DFT results

With HSE06, we obtain for CsCl-type CsBr [Pm-3m] (-0.8% biaxial strain in the (110) plane) an electron effective mass of 0.32 electron masses. With PET-OMat-S (machine-learned potential), we obtain for La2PtAu [Pmc2_1] a volume of 26.7 Å³ per atom.